Calculated properties

monoclinic Li3NiFeSc3O8 (space group #5) by r²SCAN+U → bulk modulus 140 GPa
Cs$_{2}$S$_{8}$O$_{25}$ (space group P$\bar{1}$) by r²SCAN+rVV10 → bulk modulus 14 GPa
La$_{4}$Si$_{4}$O$_{13}$ (space group P2$_{1}$) by r2SCAN → bulk modulus 102 GPa
Sb7Te (space group C2/m) by r²SCAN+rVV10 → bulk modulus 54 GPa
In$_{3}$Se$_{2}$S (space group Pnnm) by r²SCAN+rVV10 → bulk modulus 33 GPa
Sr2ZrSnSi2O10 (space group P-1) by r2SCAN → bulk modulus 120 GPa
Hg30Be8SnTcSe40 (space group P1) by r²SCAN+rVV10 → bulk modulus 52 GPa
PbMn$_{4}$O$_{7}$(SeO$_{3}$) (space group P1) by r²SCAN+U+rVV10 → bulk modulus 63 GPa
Li$_{2}$Zn$_{3}$S$_{4}$ (space group P$\bar{4}$2m) by r2SCAN → bulk modulus 63 GPa
ThPt$_{12}$ (space group Immm) by r2SCAN → bulk modulus 158 GPa
KMg2Be5P5 (space group P63/mmc) by r²SCAN+rVV10 → bulk modulus 66 GPa
ThIr (space group Cmcm) by r2SCAN → bulk modulus 139 GPa
FeGa$_{7}$(BAs$_{4}$O$_{16}$)(AsO$_{4}$)$_{5}$ (space group C2) by r2SCAN → bulk modulus 40 GPa
LaThRu$_{2}$ (space group Pmmn) by r2SCAN → bulk modulus 82 GPa
TaIr$_{2}$AlSb$_{2}$ (space group I$\bar{4}$2d) by r²SCAN+rVV10 → bulk modulus 178 GPa
K$_{2}$SbOF$_{5}$ (space group P4nc) by r²SCAN+rVV10 → bulk modulus 19 GPa
Fe$_{6}$GeTe$_{3}$ (space group P6$_{3}$/m) by r2SCAN → bulk modulus 58 GPa
HfTiC (space group P6$_{3}$/mmc) by PBEsol → bulk modulus 153 GPa
TiMoTc$_{2}$ (space group Fm$\bar{3}$m) by r2SCAN → bulk modulus 262 GPa
YCu$_{2}$ScS$_{4}$ (space group P2/m) by r2SCAN → bulk modulus 76 GPa
Ca3GeO5 (space group P4/ncc) by r²SCAN+rVV10 → bulk modulus 38 GPa
Ag3NiF6 (space group P21/c) by r²SCAN+U → bulk modulus 77 GPa
LuBiO$_{4}$ (space group P2/c) by r2SCAN → bulk modulus 148 GPa
CsY3Zr5N9 (space group P3m1) by r²SCAN+rVV10 → bulk modulus 177 GPa
NaTa$_{12}$Nb$_{4}$W$_{5}$TeSe (space group P4mm) by r2SCAN → bulk modulus 151 GPa
BaZrO$_{3}$ (space group Imma) by r2SCAN → bulk modulus 155 GPa
Ti$_{2}$OsPd$_{2}$ (space group I4/mmm) by r2SCAN → bulk modulus 208 GPa
Ru$_{3}$Ge (space group C2/m) by LDA → bulk modulus 299 GPa
CuNi$_{2}$Te$_{2}$ (space group Pmm2) by r²SCAN+rVV10 → bulk modulus 93 GPa
Pd2PtAs6 (space group P21/c) by r²SCAN+rVV10 → bulk modulus 138 GPa
hcp Ti by r2SCAN → bulk modulus 117 GPa [expt.: bulk modulus = 104 GPa (293 K)]
B-Ta$_{2}$O$_{5}$ by r2SCAN → bulk modulus 139 GPa